amorphous SiO2/largely crystalline HfO2 with an oxide layer of 50% Gd and 50% Ta; r²SCAN (remark: a learned potential made the glass); gate threshold voltage shift: -0.164 V; additional thickness: 3.010 Å; energy per cation relative to the crystalline oxide: -0.075 eV
ML α-In<sub>2</sub>Se<sub>3</sub> (tetrahedral indium down) contacted by silver (111); r2SCAN+rVV10; unrelaxed work of adhesion: 0.555 J m-2; interlayer distance: 2.723 Å; WF of the contact: 4.357 eV; VL shift on addition of the two-dimensional layer: 1.156 eV
film of aluminum titanate (010) on strontium pyrotantalate (010); r2SCAN+rVV10; work of separation: 0.47 J m-2; shortest distance across the interface: 2.64 Å; interface dipole: -0.73 eV
NbPd<sub>3</sub> (001) deposited on copper zinc germanium selenide (001); r2SCAN+rVV10 with HSE06 band edges (remark: this method failed a lab check: a barrier's change between two metals on one substrate); Schottky barrier to the conduction band: 0.37 eV; Schottky barrier to the valence band: 0.42 eV